According to LAK on r2SCAN geometries, a Ga atom (neighbours O at 1.78, 1.84, 1.88 and 2.09 Å; nearest metal Ga at 3.11 Å; 1.68 Å from the defect) at an O vacancy (charge +2; the missing O was bonded to 3 Ga; nearest metals Ga at 1.7 Å, Ga at 2.4 Å, Ga at 2.7 Å, Ga at 2.9 Å and Ga at 3.2 Å) in amorphous gallium zinc oxide with an atomic Ga:Zn ratio of 5:1 (remark: such values missed their lab check; a learned potential made the glass) has a C_Q (e²qQ/h) of ⁷¹Ga of 32.7 MHz and an electric field gradient asymmetry parameter of 0.55.
At the HSE06 on r2SCAN geometries level, a Ga atom (bonded to 5 O; 3.82 Å from the defect) at an O vacancy holding one H (charge +1; as H on metal; the missing O was bonded to 3 Ga; nearest metals Ga at 1.9 Å, Ga at 2.1 Å, Ga at 2.4 Å, Ga at 3.4 Å and Ga at 3.6 Å) in amorphous In-Ga oxide (In:Ga = 1:5) (remark: such values missed their lab check; a learned potential made the glass; includes a lasting rearrangement of the glass) shows a C_Q (e²qQ/h) of ⁷¹Ga of 12.0 MHz.